Calculated properties

1. hafnium nickel silicide Hf2NiSi2 (P4/mbm), neutral Ni vacancy, 30-atom supercell, elemental reference states: BLYP (remark: doubtful: it includes the strain energy of another functional's geometry) ΔE_f 2.29 eV
2. Fe5Pt4Pd (P4/mmm): HSE06 hybrid DFT net spin moment 1.84 μ_B/atom
3. half-Heusler ZrRuSb, (1 1 0) slab, d_slab = 19.9 Å: TM average DOS within approximately ±0.2 eV of the Fermi level 1.187 states/eV per atom
4. ordered ZnS0.2Te0.8 (Imm2): vdW-DF2 electron effective mass m* 0.08 m_e